Calculated properties

tetragonal Sc$_{11}$TiO$_{16}$ [I4/mmm, tetragonal] by DFT (r2SCAN) => polarised reflectance contrast ΔR at 633 nm 4 points, mean interband contribution to Im ε between 800 and 2500 nm 12.2, average 700–1350 nm optical absorption per particle volume for a small spherical nanoparticle in water 24.8 μm² per μm³, average 400–700 nm optical absorption per particle volume for a small spherical nanoparticle in water 27.7 μm² per μm³
monoclinic CdZr$_{4}$N$_{6}$ [C2/m, monoclinic] by DFT (PBEsol) => D$_{calc}$ 6.46 g cm⁻³, energy above the lowest-energy combination of other phases 73 meV per atom
cubic ScTaOs$_{2}$ [Fm$\bar{3}$m, cubic] by DFT (r2SCAN) => volume per atom 16 Å^3/atom
cubic BaLaGaTiO$_{6}$ [F$\bar{4}$3m, cubic] by r2SCANh, of the electrons alone, at long wavelengths => Δn 0.000, RI 2.200